Q: What does r²SCAN give for Li₂Y₄W₇O₂₂ (P3)?
A: The density ρ is 7.79 g/cc and the cohesive energy of the solid is 6.61 eV/atom.

Q: What does r²SCAN give for WRe4C3 (P-6m2)?
A: The average volume per atom is 11.2 Å3/atom.